Q: What does HSE06 + SOC give for the In0.3125Ga0.6875Sb–In0.9375Al0.0625As heterointerface, (001) orientation, at the in-plane lattice constant of GaSb?
A: The electron barrier from the first layer into the second is -0.715 eV, the hole barrier from the first layer into the second is 0.722 eV, the calculated first layer's gap is 0.351 eV and the calculated second layer's gap is 0.359 eV.

Task: estimate the r²SCAN with HSE06 band edges result for Ti3Rh5/Ga2AsSb (001) (remark: this method failed its lab check).
Answer: electron barrier 0.10 eV and hole barrier 0.31 eV

Task: estimate the r²SCAN+rVV10 with HSE06 band edges result for a cubic ZrN (100)/tetragonal CuAlS2 (101) Schottky contact (remark: this method failed a lab check: a barrier's change between two metals on one substrate).
Answer: electron barrier 2.02 eV and hole barrier 1.12 eV

Task: estimate the HSE06 + SOC result for the In0.8125Ga0.1875Sb–InAs0.25Sb0.75 heterointerface, (001) orientation, at the in-plane lattice constant of InAs0.25Sb0.75 (remark: a layer has next to no gap).
Answer: electron barrier from the first layer into the second -0.265 eV, hole barrier from the first layer into the second 0.115 eV, calculated first layer's gap 0.099 eV and calculated second layer's gap -0.051 eV

Task: estimate the r²SCAN+rVV10 with HSE06 band edges result for a hexagonal Ru (0001)/tetragonal HgCdTe2 (100) [zincblende (110)] Schottky contact (remark: this method failed a lab check: a barrier's change between two metals on one substrate).
Answer: electron barrier -0.53 eV and hole barrier 0.97 eV

Task: estimate the r²SCAN+rVV10 with HSE06 band edges result for the 2D heterostructure Mo0.5W0.5Te2/WSTe (remark: this method failed a lab check: barrier for holes).
Answer: hole barrier from the lower sheet into the upper 0.262 eV

Q: What does r²SCAN+rVV10 with HSE06 band edges give for a fcc Ni (100)/monoclinic SrSiO3 (100) Schottky contact (remark: this method failed a lab check: a barrier's change between two metals on one substrate)?
A: The electron barrier is 2.19 eV and the hole barrier is 4.26 eV.

Task: estimate the r²SCAN+rVV10 result for tetragonal MgSiAs2 (110)/tetragonal ZnSnP2 (110) (remark: this method missed its lab check).
Answer: valence offset (film less substrate) -0.30 eV and conduction offset (film less substrate) -0.14 eV